First-principles data

Calculations on ScCdAg2 (space group P4mm) with r²SCAN yield a formation energy per atom of -0.18 eV per atom.
Calculations on BeSe (beryllium selenide) (space group P-3m1) with SevenNet-l3i5+D3(BJ) (machine-learned potential) yield a volume per atom of 18.3 Å³ per atom.
Calculations on KNa2ZnH5 (space group Immm) with PBEsol yield a bulk modulus of 30 GPa.
With AM05, we obtain for SnPb3CGe3 (space group P3m1) a theoretical bandgap energy of 0.00 eV.
With PBEsol, we obtain for Mn2Fe2Ni (space group I4mm) (remark: doubtful) a bulk modulus of 200 GPa.
With HSE12s, we obtain for CdZn4S3Te2 (space group R3m) a theoretical bandgap energy of 1.33 eV.
With PBEsol, we obtain for BaAg2SiSe4 (space group I-42m) (under biaxial strain of +0.5% in the (001) plane) (remark: without LO-TO splitting) an ω_max(Γ) of 402 cm-1.
Calculations on WN2 (tungsten dinitride) (space group P6422) with MACE-MPA-0 (machine-learned potential) yield a formation energy per atom of -0.25 eV per atom.
Calculations on LiBaN (space group Pnma) with PBEsol (remark: without LO-TO splitting) yield an ω_max(Γ) of 589 cm-1.
Calculations on ZrVP (space group I4/mmm) with SevenNet-l3i5 (machine-learned potential) yield a formation energy per atom of -1.14 eV per atom.
Calculations on CaCrF6 (space group R-3m) with r²SCAN yield a magnetic moment of 0.25 Bohr magnetons per atom.
With MACE-MPA-0 (machine-learned potential), we obtain for Pb2ZnSSe2 (space group Imm2) a formation energy per atom of -0.55 eV per atom.
With r²SCAN, we obtain for ordered Si0.5Sn0.5 (space group P-6m2) (under biaxial strain of +1% in the (0001) plane) a softest optical mode frequency at q = 0 (negative if unstable) of 50.51 cm-1, a mean phonon thermal conductivity κph at a temperature of 300 K of 54.73 W m-1 K-1, a basal-plane (⊥ c) lattice thermal conductivity at room temperature of 59.05 W m-1 K-1, a phonon thermal conductivity along the c-axis at room temperature of 46.08 W m-1 K-1 and an isotropic average of the lattice thermal conductivity tensor at room temperature in the absence of isotopic disorder of 64.61 W m-1 K-1.
Calculations on YNbP2 (space group R-3m) with rMS-RPBEl yield a volume per atom of 19.0 Å³ per atom.
Calculations on Cu2CdSiSSe3 (space group Cm) (-1.6% [100] uniaxial strain) with PET-MAD-S 1.6+D3(BJ) (machine-learned potential) yield a volume per atom of 21.0 Å³ per atom.
With r²SCAN, we obtain for HfTiVN3 (space group P3m1) (-0.8% biaxial strain in the (0001) plane) an average DOS within approximately ±0.2 eV of the Fermi level of 0.484 states/eV per atom, a strain energy per atom of 1.767 meV/atom and a direction-averaged in-plane stress σip (positive for tension) of -3.741 GPa.